Q: What does DD-PBE0 on HSE06 geometries give for Sc on Al's site next to Zr on Al's site in wurtzite AlN (P63mc) (charge -1, spin 1, about Cs symmetry, nucleus: Al with 4 N at 1.80 to 1.91 Å, 3.2 Å from the atom with the most spin, mean of 2 alike) (remark: the isotropic part lacks core polarization)?
A: The a_iso(²⁷Al) is 11.4 MHz and the ²⁷Al anisotropic hyperfine constant b (A∥ = a + 2b) is 0.71 MHz.

Q: What does PBEsol on HSE06 geometries give for the carbon-gallium pair (C_{O}–Ga_{Al}) in α-Al2O3 (charge 0, spin 1, about C1 symmetry, nucleus: Al with 5 O at 1.85 to 1.99 Å and 1 C at 1.94 Å, 1.94 Å from the atom with the most spin) (remark: the isotropic part lacks core polarization)?
A: The a_iso(²⁷Al) is 7.86 MHz and the ²⁷Al anisotropic hyperfine constant b (A∥ = a + 2b) is 3.87 MHz.